Simulation summary

| formula | space group | case | method | result |
|---|---|---|---|---|
| rhombohedral PtNiF<sub>2</sub> | R-3m, No. 166 | biaxial ε<sub>∥</sub> = +2.4%, (0001) plane | r2SCAN+rVV10 | electronic DOS in a window of about ±0.2 eV centered on the Fermi energy 0.634 states/eV per atom; average v<sub>F</sub> 3.006 10⁵ m/s; spin polarization near E<sub>F</sub> 2.39 %; largest local magnetic moment (spin contribution) 1.708 Bohr magnetons; energy difference ΔE with respect to the unstrained lattice 10.69 meV/atom; average in-plane stress (tensile positive) 5.111 GPa |
| orthorhombic Co<sub>5</sub>Pd<sub>3</sub> | Pmm2, No. 25 | - | EAM (force field) | G<sub>H</sub> 54.74 GPa; VRH Young's modulus 149.1 GPa; Poisson's ratio ν<sub>H</sub> in the Hill approximation 0.361; longitudinal sound velocity v<sub>l</sub> (polycrystalline) 5.018 km s⁻¹; polycrystalline transverse sound velocity 2.337 km s⁻¹; Debye temperature Θ<sub>D</sub> from the average sound velocity 335.7 K |
| LaIrAl | P-62m | - | PBEsol | formation energy from the elements -0.77 eV per atom |
| Rb2CdPbTe4 | I-42m | - | r²SCAN | direction-averaged hole mass m<sub>h</sub> (harmonic mean) 0.750 mₑ; G<sub>H</sub> 9.15 GPa; VRH Young's modulus 23.21 GPa; elastic stiffness constant C<sub>11</sub> 29.03 GPa; elastic stiffness constant C<sub>12</sub> 10.29 GPa |